Relaxed structures from a DFT study of an extra H atom in amorphous Ru72B28

They can include metastable forms, forms that only their symmetry keeps from distorting, and reference structures, such as a clean host or a free molecule. Many lattices were held, and may come from another functional. Learned potentials proposed many of the starting structures, and made any amorphous part.

A cell of the glass with one added H atom (30 B, 1 H and 78 Ru atoms), relaxed in r2SCAN:
109
Lattice="10.6971 -0.0235 -0.1203 -0.0223 11.1491 0.125 -0.1191 0.1238 10.6524" pbc="T T T"
B 1.838 1.829 0.197
B 2.243 7.994 0.159
Ru 0.778 9.559 0.329
Ru 8.12 3.874 0.505
B 7.688 9.069 0.488
Ru 7.499 1.491 0.809
B 2.743 0.417 0.915
B 4.485 5.929 0.911
Ru 1.273 3.696 1.033
Ru 6.177 7.638 0.957
Ru 10.155 5.393 1.146
B 7.75 5.995 1.171
Ru 9.202 10.685 1.243
Ru 5.631 3.142 1.324
B 5.03 9.366 1.308
Ru 5.021 0.359 1.509
Ru 8.88 7.787 1.689
Ru 0.732 0.883 1.804
Ru 3.263 2.359 1.825
Ru 3.649 7.706 1.789
Ru 1.075 7.294 1.952
H 0.629 9.041 2.125
Ru 9.83 3.061 2.228
Ru 3.102 5.079 2.342
Ru 7.015 9.798 2.354
Ru 5.856 5.405 2.541
Ru 2.259 10.009 2.493
B 6.022 1.674 2.933
Ru 8.557 5.506 3.139
Ru 8.299 0.926 3.24
Ru 7.368 3.371 3.445
B 10.47 1.196 3.542
Ru 4.602 9.402 3.477
Ru 0.499 4.925 3.633
B 8.741 8.743 3.587
Ru 10.437 10.184 3.591
Ru 6.848 7.561 3.69
B 5.942 11.107 3.703
Ru 1.558 2.525 3.82
Ru 4.751 3.294 3.811
B 2.124 6.351 3.751
Ru 3.699 0.704 3.926
Ru 10.383 7.423 4.028
Ru 4.317 6.806 4.268
Ru 2.212 8.34 4.375
B 1.816 10.64 4.508
Ru 9.742 2.796 4.712
Ru 7.711 10.07 4.852
Ru 2.812 4.594 4.981
Ru 6.211 1.52 5.106
Ru 6.145 5.28 5.119
B 7.896 6.422 5.15
B 3.104 2.426 5.314
B 4.159 8.712 5.415
Ru 9.609 5.378 5.544
B 9.677 10.318 5.608
Ru 0.566 0.745 5.666
B 4.212 1.107 5.944
Ru 5.391 10.32 5.896
Ru 1.145 6.425 6.003
Ru 8.754 8.115 6.018
Ru 7.689 3.463 6.082
B 4.257 5.548 6.122
Ru 8.511 0.902 6.19
Ru 0.586 9.008 6.152
Ru 1.045 3.364 6.408
Ru 6.013 7.75 6.381
Ru 2.827 10.32 6.398
Ru 4.836 3.306 6.656
B 9.68 3.586 6.813
Ru 3.413 7.431 6.907
Ru 2.74 1.615 7.37
Ru 7.829 5.938 7.384
B 6.942 2.154 7.494
Ru 7.226 9.863 7.582
Ru 2.677 4.966 7.714
B 6.645 4.156 7.77
Ru 9.938 10.379 7.779
Ru 5.319 0.772 7.876
Ru 10.256 1.741 7.882
Ru 5.272 5.765 7.95
Ru 10.494 7.558 8.045
B 8.377 8.026 8.066
Ru -0.076 5.088 8.154
B 1.805 6.808 8.201
Ru 4.668 9.342 8.196
B 3.758 3.233 8.53
Ru 1.913 8.997 8.575
B 3.141 10.929 8.585
Ru 8.54 3.554 8.688
Ru 7.993 0.909 8.926
Ru 6.537 7.691 9.055
Ru 1.457 3.196 9.15
Ru 1.247 0.492 9.352
Ru 5.879 3.035 9.357
Ru 3.905 7.245 9.745
Ru 8.73 6.29 9.774
Ru 9.05 9.008 9.819
Ru 3.687 1.555 9.918
B 9.868 11.038 9.886
B 10.195 4.304 10.026
B 5.804 1.103 10.191
Ru 1.407 6.123 10.201
Ru 6.06 10.204 10.171
Ru 9.886 1.978 10.442
Ru 3.619 4.356 10.413
Ru 6.047 5.466 10.434
B 10.431 7.548 10.539
Ru 3.318 9.951 10.604

A cell of the glass with one added H atom (30 B, 1 H and 78 Ru atoms), relaxed in r2SCAN:
109
Lattice="10.8599 0.0124 0.0647 0.0137 10.7329 0.0556 0.0645 0.054 10.8724" pbc="T T T"
B 3.449 0.637 0.139
Ru 2.898 6.646 0.107
Ru 10.757 10.286 0.237
B 1.919 10.391 0.222
Ru 6.515 2.73 0.396
Ru 4.937 4.958 0.445
Ru 10.351 2.512 0.578
Ru 0.299 7.753 0.667
Ru 3.716 2.627 0.788
B 1.53 3.186 0.789
Ru 0.325 4.949 0.968
Ru 8.512 4.31 1.069
Ru 6.924 6.554 1.277
B 8.416 2.182 1.577
B 3.503 8.089 1.677
Ru 5.731 8.889 1.683
B 3.233 5.15 1.811
Ru 9.035 8.979 1.832
Ru 1.52 1.344 1.947
B 6.41 4.492 1.86
Ru 6.925 0.549 2.014
Ru 4.139 0.304 2.203
Ru 1.935 9.376 2.19
Ru 9.71 0.681 2.348
B 5.369 2.034 2.341
Ru 9.382 6.407 2.471
Ru 1.859 6.682 2.532
Ru 4.603 6.642 2.679
B 0.148 8.238 2.749
Ru 1.934 3.876 2.835
Ru 4.591 3.904 3.036
B 7.529 5.371 2.989
Ru 9.974 3.431 3.141
B 0.263 5.29 3.128
B 3.232 2.099 3.181
B 3.931 8.845 3.273
Ru 7.181 3.087 3.44
B 0.304 1.489 3.71
Ru 7.124 7.525 3.724
B 9.194 8.076 3.929
B 7.046 1.02 4.061
Ru 5.718 9.915 4.099
Ru 8.293 9.991 4.136
Ru 2.302 0.33 4.263
Ru 10.893 9.773 4.251
Ru 4.989 1.652 4.641
Ru 5.95 5.344 4.623
Ru 10.875 7.014 4.606
Ru 2.343 8.314 4.643
Ru 3.197 5.53 4.749
Ru 8.62 5.232 4.813
Ru 9.226 1.552 4.923
Ru 0.625 4.449 5.086
Ru 4.837 7.686 5.062
Ru 2.689 2.907 5.163
B 6.201 3.258 5.394
B 7.997 3.215 5.464
B 1.67 6.521 5.846
H 0.052 8.866 5.869
Ru 0.581 1.538 5.995
Ru 7.129 0.688 6.109
Ru 8.687 7.351 6.211
Ru 4.173 10.09 6.174
B 2.903 1.008 6.287
Ru 6.77 8.925 6.327
B 10.276 5.743 6.365
B 4.614 5.959 6.434
Ru 1.552 9.868 6.501
Ru 4.628 3.836 6.63
Ru 9.467 9.87 6.621
B 0.986 3.359 6.849
Ru 9.524 3.713 6.809
Ru 6.804 5.674 7.034
Ru 3.18 7.75 7.129
B 5.456 7.384 7.23
Ru 0.243 7.469 7.249
Ru 2.104 5.15 7.426
Ru 6.999 3.083 7.474
Ru 9.096 1.383 7.7
Ru 5.211 1.142 7.825
Ru 2.73 2.482 7.846
Ru 9.23 5.817 8.251
Ru 0.277 0.077 8.43
Ru 5.16 9.239 8.396
Ru 7.521 10.205 8.529
Ru 2.949 10.618 8.501
Ru 4.468 5.75 8.648
Ru 7.456 7.621 8.601
Ru 0.35 3.527 8.827
B 2.494 6.691 8.846
B 6.953 1.671 9.158
Ru 9.69 8.863 9.166
Ru 5.008 3.343 9.261
B 3.613 7.998 9.268
Ru 8.658 3.293 9.412
Ru 1.474 8.647 9.39
B 3.893 1.595 9.55
Ru 0.627 6.095 9.525
B 10.259 1.597 9.625
Ru 7 5.24 9.701
Ru 2.535 4.279 9.983
Ru 1.716 1.631 10.098
B 9.837 4.819 10.215
Ru 5.519 7.433 10.35
Ru 5.734 0.315 10.444
Ru 8.415 0.844 10.598
Ru 9.077 6.845 10.684
Ru 7.554 9.019 10.746
Ru 3.73 9.359 10.873

A cell of the glass with one added H atom (30 B, 1 H and 78 Ru atoms), relaxed in r2SCAN:
109
Lattice="11.254 -0.0861 0.1112 -0.0839 10.5414 -0.0226 0.1088 -0.0216 10.7288" pbc="T T T"
B 4.935 4.237 0.069
B 5.76 7.243 0.065
Ru 7.887 7.292 0.091
Ru 7.003 3.353 0.196
Ru 10.733 6.707 0.183
Ru 2.923 3.506 0.281
Ru 6.072 9.416 0.266
Ru 4.896 1.292 0.467
Ru 2.167 0.872 0.911
B 2.612 7.687 0.905
B 8.082 5.197 1.042
B 10.46 2.325 1.142
Ru 0.854 9.016 1.141
Ru 1.658 5.744 1.342
B 7.94 10.1 1.345
B 8.686 2.584 1.39
Ru 6.083 5.802 1.581
Ru 9.468 8.642 1.732
Ru 4.516 7.81 1.763
Ru 10.08 4.764 1.889
Ru 7.089 1.288 2.035
Ru 0.919 3.134 2.124
Ru 4.997 3.48 2.071
Ru 10.99 0.497 2.178
B 2.881 4.146 2.336
B 10.751 6.779 2.279
Ru 4.075 10.19 2.434
Ru 8.399 6.56 2.695
Ru 6.896 8.687 2.693
B 5.138 1.478 2.803
Ru 7.628 3.968 2.853
Ru 3.049 1.994 3.094
Ru 2.236 7.788 3.079
Ru 1.66 10.294 3.247
Ru 9.719 2.518 3.295
Ru 3.893 5.731 3.276
Ru 8.824 10.402 3.506
Ru 11.094 8.414 3.684
B 5.684 4.582 3.826
Ru 0.508 5.901 3.782
B 0.067 3.789 4
Ru 6.027 0.087 4.309
Ru 6.371 6.569 4.254
Ru 4.349 8.281 4.348
Ru 0.683 1.749 4.503
Ru 2.272 3.951 4.503
Ru 5.126 2.669 4.622
Ru 9.475 4.96 4.593
Ru 7.655 1.961 4.686
Ru 8.739 7.981 4.882
B 6.664 8.68 4.905
Ru 3.561 0.368 4.973
B 9.729 1.159 5.094
Ru 2.387 6.512 5.405
Ru 1.741 8.96 5.437
B 7.945 6.159 5.609
Ru 7.086 4.209 5.703
Ru 10.575 9.885 5.66
Ru 4.497 5.004 5.8
Ru 7.846 10.26 6.003
Ru 0.284 4.526 6.145
Ru 10.986 7.051 6.206
B 10.926 1.333 6.517
Ru 9.446 2.829 6.479
B 4.121 7.614 6.508
Ru 3.473 2.569 6.621
B 2.475 4.638 6.59
Ru 5.405 9.288 6.563
Ru 1.659 0.635 6.716
Ru 5.939 1.444 6.72
B 8.325 7.391 6.94
B 5.523 3.526 6.999
Ru 6.221 6.707 7.019
B 9.376 8.902 7.09
B 3.967 0.477 7.158
Ru 9.09 5.302 7.238
B 1.479 7.514 7.304
B 7.465 0.764 7.931
B 4.982 5.023 7.941
Ru 3.203 6.322 7.924
Ru 3.014 9.091 7.87
Ru 0.346 9.2 7.926
Ru 9.567 0.475 8.088
Ru 0.282 2.323 8.253
Ru 7.561 3.107 8.295
Ru 7.434 8.967 8.333
B 10.3 3.877 8.427
Ru 0.397 5.846 8.386
Ru 2.291 3.822 8.508
B 7.761 6.646 8.568
H 1.329 0.043 8.668
Ru 9.668 7.493 8.75
Ru 5.28 0.029 8.899
Ru 4.917 2.975 8.942
Ru 2.894 1.219 8.983
Ru 5.097 7.973 8.97
Ru 6.359 5.368 9.462
Ru 1.776 7.631 9.759
Ru 9.137 4.991 9.898
B 1.987 5.473 9.876
Ru 7.392 0.982 10.029
Ru 9.522 2.364 10.008
Ru 0.115 0.433 10.087
B 11.053 8.712 10.143
B 1.418 2.232 10.263
Ru 8.991 9.641 10.254
Ru 0.357 4.042 10.403
Ru 3.983 6.092 10.553
Ru 3.59 9.518 10.66

A cell of the glass after its guest was taken out (30 B and 78 Ru atoms), relaxed in r2SCAN:
108
Lattice="11.254 -0.0861 0.1112 -0.0839 10.5414 -0.0226 0.1088 -0.0216 10.7288" pbc="T T T"
B 4.946 4.236 0.071
B 5.762 7.228 0.053
Ru 7.886 7.306 0.073
Ru 7.012 3.332 0.196
Ru 10.733 6.71 0.208
Ru 6.051 9.397 0.247
Ru 2.926 3.51 0.289
Ru 4.892 1.277 0.48
Ru 2.155 0.882 0.889
B 2.615 7.692 0.895
B 8.063 5.2 1.032
Ru 0.855 9.031 1.13
B 10.449 2.392 1.203
Ru 1.68 5.757 1.323
B 7.937 10.118 1.308
B 8.682 2.59 1.448
Ru 6.064 5.787 1.567
Ru 9.46 8.637 1.743
Ru 4.521 7.802 1.763
Ru 10.058 4.751 1.888
Ru 7.073 1.287 2.046
Ru 10.978 0.522 2.141
Ru 0.923 3.163 2.147
Ru 5.005 3.466 2.071
B 2.891 4.154 2.342
B 10.67 6.77 2.309
Ru 4.047 10.177 2.436
Ru 8.364 6.561 2.681
Ru 6.901 8.714 2.667
B 5.124 1.461 2.817
Ru 7.625 3.961 2.853
Ru 3.045 1.995 3.082
Ru 2.243 7.806 3.075
Ru 1.639 10.306 3.244
Ru 3.895 5.729 3.289
Ru 9.735 2.538 3.352
Ru 8.826 10.418 3.491
Ru 11.101 8.411 3.676
B 5.685 4.583 3.825
Ru 0.526 5.908 3.761
B 0.086 3.793 4.033
Ru 6.006 0.065 4.302
Ru 6.358 6.585 4.252
Ru 4.337 8.286 4.359
Ru 0.702 1.752 4.509
Ru 2.3 3.95 4.516
Ru 5.108 2.678 4.627
Ru 9.475 5.009 4.59
Ru 7.63 1.951 4.686
Ru 8.751 7.98 4.864
B 6.673 8.681 4.898
Ru 3.547 0.376 4.971
B 9.717 1.134 5.1
Ru 2.383 6.531 5.41
Ru 1.74 8.977 5.45
B 7.94 6.171 5.592
Ru 10.577 9.88 5.649
Ru 7.079 4.209 5.682
Ru 4.507 5.032 5.828
Ru 7.84 10.251 5.997
Ru 0.305 4.58 6.125
Ru 10.985 7.055 6.226
Ru 9.51 2.867 6.38
B 10.941 1.318 6.518
B 4.151 7.575 6.515
Ru 3.48 2.572 6.63
B 2.486 4.644 6.598
Ru 5.406 9.28 6.565
Ru 1.663 0.645 6.744
Ru 5.94 1.454 6.722
B 8.343 7.428 6.936
B 5.541 3.542 7.021
Ru 6.263 6.717 7.027
B 3.969 0.469 7.141
B 9.4 8.947 7.132
Ru 9.091 5.335 7.227
B 1.441 7.5 7.367
B 7.436 0.715 7.939
Ru 3.186 6.302 7.934
Ru 3.01 9.101 7.874
Ru 0.367 9.242 7.904
B 4.98 5.023 7.965
Ru 9.559 0.503 8.061
Ru 0.251 2.369 8.237
Ru 7.63 3.042 8.28
B 10.005 3.725 8.4
Ru 0.392 5.789 8.394
Ru 7.449 8.972 8.362
Ru 2.299 3.793 8.513
B 7.797 6.644 8.582
Ru 9.709 7.494 8.741
Ru 5.263 0.024 8.895
Ru 2.883 1.173 8.964
Ru 4.933 2.957 8.951
Ru 5.093 7.958 8.956
Ru 6.382 5.354 9.456
Ru 1.759 7.626 9.75
Ru 9.165 4.978 9.921
B 1.997 5.46 9.864
Ru 0.178 0.432 10.031
Ru 7.379 0.962 10.049
Ru 9.544 2.297 10.064
B 11.094 8.72 10.116
B 1.438 2.242 10.203
Ru 9.049 9.665 10.258
Ru 0.362 4.046 10.426
Ru 3.991 6.085 10.54
Ru 3.575 9.511 10.652
